HSE06 run on rhombohedral Pb2TiBiSe6 (space group R-3) (remark: doubtful: the average over energy may be far from the value at the Fermi level itself, and can even change the other way) finished: DOS near EF (about ±0.2 eV) = 0.406 states/eV per atom
SevenNet-0 (machine-learned potential) run on rhombohedral Na4BaAs2 (space group R-3m), +3% equibiaxial strain in (10-10), other strain components zero finished: strain energy per atom = 7.620 meV per atom, ⟨σ∥⟩ (tension positive) = 1.344 GPa
r2SCAN run on rhombohedral ordered Hf0.75Ti0.25O2 (space group R-3m), under 15 GPa pressure finished: unit-cell parameter a = 3.478 angstrom, lattice constant c = 33.67 angstrom, calculated density = 10.05 g/cm³, mean distance to the closest neighbouring atom = 2.093 angstrom, average nearest-neighbor distance at the 8-coordinate Ti site = 2.073 angstrom
HISS run on C12Cl8N4O2 (space group C2/m) finished: computed smallest valence-to-conduction band gap at the same k-point = 2.311 eV